Th7Pb (space group Fm-3m); r²SCAN; V_zz at the Pb nucleus 0.00 ×10²¹ V/m²